DFT results

Q: What does PET-OMat-S (machine-learned potential) give for NaGdSe$_{2}$ (R$\bar{3}$m) (-2.4% biaxial strain in the (0001) plane) (remark: without LO-TO splitting)?
A: The top optical phonon is 187 cm⁻¹.

Task: estimate the PET-OMAD-S (machine-learned potential) result for Nb4Ru3Al (P4/mmm) (remark: without LO-TO splitting).
Answer: top optical phonon 290 cm⁻¹